Simulation summary

ωB97X-D3(BJ) run on gaseous PtMe3(OH)⁻, doublet, in loosely held pieces, anion of: hydroxotrimethylplatinum finished: minimum interatomic separation between Pt and C = 2.053 Å, d(Pt–O) = 1.986 Å